With HSE12s, we obtain for orthorhombic CrAs2 in Pnnm (+−+− spin arrangement) a net magnetic moment of 0.00 μB/atom.
With MVS, we obtain for trigonal TaCrSi3C5 in P3m1 a net magnetic moment of 0.24 μB/atom.